DFT results

tetragonal Ag₅LuF₈ in I-4, #82
functional: DFT (r2SCAN)
nearest neighbours (Lu–F): 2.21 Å
nearest neighbours (Ag–F): 2.36 Å

orthorhombic AmFe₂SrO₆ in Pmn2₁, #31
functional: r2SCAN+U
nearest neighbours (Fe–O): 1.95 Å
nearest neighbours (Am–O): 2.24 Å
nearest neighbours (Sr–O): 2.50 Å